Simulation summary

1. Zn3SeS2 (Cc): r2SCAN meta-GGA lattice contribution to the thermal conductivity at room temperature, maximized over direction (Boltzmann equation, r2SCAN functional) 19.31 W/(m K)